ScInN2 in R-3m, +1.5% uniaxial strain along [0001]
functional: GW (G₀W₀@PBE)
calculated E_gap: 2.5 eV